## tetragonal AuPbSeF [P4/nmm, No. 129]
DFT (r2SCAN) results
average electron effective mass: 0.36 m0